DFT results

Crystal & Case & Theory & Remark & Proportion of the band due to the named motion [%] \\
\hline
amorphous SiO2 with 4.1 OH/nm² & band of the torsion of OH bonded to Si (mixed with the motion of the slab's own bonds; skeletal bend at Si bonded to four O; the higher in wavenumber of 2 such; one mode per cell) at the reacting site after the step O-H* + SiMe3(OEt) → O-SiMe2(OEt)* + CH4, simulation cell of 1.5 nm² & r2SCAN+rVV10 & one small patch, and a learned potential made the glass; the product may have lower forms; less sure, as it couples to atoms that were held & 47 \\